- InGaZnO4 in the amorphous phase, Ga atom (with a share of the trapped electrons; neighbours O at 1.84, 1.87 and 1.88 Å; nearest metal In at 2.63 Å; 5.1 Å from the defect) at interstitial H (charge -1; as a hydroxyl; nearest metals Zn at 2.3 Å, Ga at 2.3 Å, In at 2.6 Å, Ga at 2.7 Å and Ga at 3.2 Å): DFT-r2SCAN (remark: such values missed their lab check; a learned potential made the glass; it may ionize in a larger cell; metals trap two of the electrons, and in HSE06 such forms are almost never as stable as charge +1; includes a lasting rearrangement of the glass; the sign means little, as η is near 1) quadrupole coupling C_Q of ⁷¹Ga 7.0 MHz, field-gradient asymmetry η 0.98
- Ga-Zn-O in the amorphous phase (Ga:Zn at. ratio 1:1), Ga atom (bonded to 4 O at 1.84 to 1.98 Å), pristine, quenched model 2: DFT-r2SCAN (remark: such values missed their lab check; a learned potential made the glass) quadrupole coupling C_Q of ⁷¹Ga 24.5 MHz, field-gradient asymmetry η 0.34
- In-Ga-O in the amorphous phase (In:Ga at. ratio 1:1), Ga atom (bonded to 4 O; 2.75 Å from the defect) at an O vacancy holding one H (charge -1; as H on metal; the missing O was bonded to 3 In and 1 Ga; nearest metals In at 2.0 Å, Ga at 2.1 Å, In at 2.2 Å, In at 2.4 Å and Ga at 3.2 Å): HSE06 on r²SCAN geometries (remark: such values missed their lab check; a learned potential made the glass; it may ionize in a larger cell; metals trap two of the electrons, and in HSE06 such forms are almost never as stable as charge +1) quadrupole coupling C_Q of ⁷¹Ga 8.5 MHz
- amorphous indium gallium zinc oxide with an atomic ratio of In:Ga:Zn = 1:4:1, Ga atom (bonded to 4 O at 1.83 to 1.87 Å) (the 3rd highest in coupling of 4 such), pristine, quenched model 1: r²SCAN with semicore states (remark: such values missed their lab check; a learned potential made the glass) quadrupole coupling C_Q of ⁷¹Ga -12.0 MHz
- amorphous indium gallium zinc oxide with an atomic ratio of In:Ga:Zn = 10:1:1, Ga atom (bonded to 5 O; 3.67 Å from the defect) at interstitial H (charge -1; as H on metal; nearest metals Zn at 1.8 Å, In at 2.0 Å, In at 2.1 Å, Zn at 3.2 Å and In at 3.3 Å): DFT-r2SCAN (remark: such values missed their lab check; a learned potential made the glass; usually not the lowest form at this charge) quadrupole coupling C_Q of ⁷¹Ga 6.9 MHz, field-gradient asymmetry η 0.10
- amorphous indium gallium zinc oxide with an atomic ratio of In:Ga:Zn = 3:1:2, Ga atom (bonded to 5 O; 3.18 Å from the defect) at an O vacancy holding two H (charge +2; as one H on metal and a hydroxyl; the missing O was bonded to 2 In and 1 Ga; nearest metals In at 2.1 Å, In at 2.4 Å, Ga at 2.4 Å, Ga at 3.2 Å and Zn at 3.5 Å): HSE06 on r²SCAN geometries (remark: such values missed their lab check; a learned potential made the glass) quadrupole coupling C_Q of ⁷¹Ga -20.0 MHz
- amorphous indium gallium zinc oxide with an atomic ratio of In:Ga:Zn = 1:2:1, Ga atom (with a share of the trapped electrons; neighbours O at 1.83, 1.90 and 1.91 Å; nearest metal In at 2.64 Å; 2.0 Å from the defect) at an O vacancy (charge 0; the missing O was bonded to 3 In and 1 Ga; nearest metals In at 1.3 Å, Ga at 2.0 Å, In at 2.4 Å, In at 2.5 Å and Zn at 3.1 Å): HSE06 on r²SCAN geometries (remark: such values missed their lab check; a learned potential made the glass) quadrupole coupling C_Q of ⁷¹Ga 19.0 MHz, field-gradient asymmetry η 0.43
- amorphous indium gallium zinc oxide with an atomic ratio of In:Ga:Zn = 1:3:6, Ga atom (bonded to 4 O; 2.91 Å from the defect) at an O vacancy holding two H (charge +2; as one H on metal and a hydroxyl; the missing O was bonded to 1 In, 1 Ga and 2 Zn; nearest metals Ga at 1.9 Å, Zn at 2.0 Å, Zn at 2.2 Å, In at 3.1 Å and Ga at 3.5 Å): LAK on r²SCAN geometries (remark: such values missed their lab check; a learned potential made the glass) quadrupole coupling C_Q of ⁷¹Ga -17.7 MHz
- amorphous indium gallium zinc oxide with an atomic ratio of In:Ga:Zn = 1:3:2, Ga atom (bonded to 5 O at 1.88 to 1.97 Å), pristine, quenched model 5: r²SCAN with semicore states (remark: such values missed their lab check; a learned potential made the glass) quadrupole coupling C_Q of ⁷¹Ga 12.5 MHz
- In-Ga-O in the amorphous phase (In:Ga at. ratio 3:1), Ga atom (bonded to 4 O at 1.82 to 1.98 Å), pristine, quenched model 1: LAK on r²SCAN geometries (remark: such values missed their lab check; a learned potential made the glass) quadrupole coupling C_Q of ⁷¹Ga 21.2 MHz
- In-Ga-O in the amorphous phase (In:Ga at. ratio 1:2), Ga atom (bonded to 4 O at 1.82 to 1.92 Å) (the higher in coupling of 2 such), pristine, quenched model 2: DFT-r2SCAN (remark: such values missed their lab check; a learned potential made the glass) quadrupole coupling C_Q of ⁷¹Ga 20.3 MHz, field-gradient asymmetry η 0.84
- Ga2O3 in the amorphous phase, Ga atom (bonded to 4 O; 2.86 Å from the defect) at an O vacancy holding one H (charge -1; as H on metal; the missing O was bonded to 3 Ga; nearest metals Ga at 1.7 Å, Ga at 1.9 Å, Ga at 2.2 Å, Ga at 2.7 Å and Ga at 3.2 Å): HSE06 on r²SCAN geometries (remark: such values missed their lab check; a learned potential made the glass; metals trap two of the electrons, and in HSE06 such forms are almost never as stable as charge +1) quadrupole coupling C_Q of ⁷¹Ga 27.7 MHz
- amorphous In-Ga-Zn oxide (In:Ga:Zn = 2:1:1), Ga atom (bonded to 4 O at 1.79 to 1.88 Å), defect-free, quenched sample 7: r²SCAN with semicore states (remark: such values missed their lab check; a learned potential made the glass) quadrupole coupling C_Q of ⁷¹Ga -14.5 MHz
- amorphous Ga-Zn oxide (Ga:Zn = 2:1), Ga atom (bonded to 4 O; to 5 O without the defect; 2.30 Å from the defect) at an O vacancy holding one H (charge -1; as H on metal; the missing O was bonded to 3 Ga; nearest metals Ga at 1.9 Å, Ga at 1.9 Å, Ga at 2.3 Å, Zn at 3.2 Å and Ga at 3.3 Å): LAK on r²SCAN geometries (remark: such values missed their lab check; a learned potential made the glass; metals trap two of the electrons, and in HSE06 such forms are almost never as stable as charge +1) quadrupole coupling C_Q of ⁷¹Ga 14.4 MHz
- amorphous indium gallium zinc oxide with an atomic ratio of In:Ga:Zn = 1:1:4, Ga atom (bonded to 4 O at 1.81 to 1.84 Å), pristine, quenched model 4: HSE06 on r²SCAN geometries (remark: such values missed their lab check; a learned potential made the glass) quadrupole coupling C_Q of ⁷¹Ga -11.7 MHz
- amorphous Ga-Zn oxide (Ga:Zn = 5:1), Ga atom (neighbours O at 1.83, 1.86 and 1.88 Å; H at 1.57 Å; nearest metal Zn at 2.96 Å; 1.57 Å from the defect) at an O vacancy holding two H (charge +2; as one H on metal and a hydroxyl; the missing O was bonded to 2 Ga and 2 Zn; nearest metals Ga at 1.8 Å, Zn at 2.2 Å, Ga at 2.3 Å, Zn at 2.5 Å and Ga at 3.2 Å): HSE06 on r²SCAN geometries (remark: such values missed their lab check; a learned potential made the glass) quadrupole coupling C_Q of ⁷¹Ga 21.9 MHz, field-gradient asymmetry η 0.81